r2SCAN+rVV10 gives BiTeF (P3m1) a volume of 24.8 A^3/atom.
r2SCAN+rVV10 gives SrHgS$_{2}$ (R$\bar{3}$m) a theoretical density of 4.41 g/cm^3, a decomposition energy (negative if stable) of 97 meV/atom and a cohesive energy E$_{c}$ of 3.48 eV atom⁻¹.
DFT (r2SCAN) predicts that SrTaCu$_{2}$As$_{3}$ (P4$_{2}$/mnm) has a theoretical density of 6.80 g/cm^3, a cohesive energy E$_{c}$ of 4.28 eV atom⁻¹ and a DOS at the Fermi level of 0.011 per eV per atom.
DFT (r2SCAN) gives MgSe (Pnma) a magnetic moment of 0.00 μ_B/atom.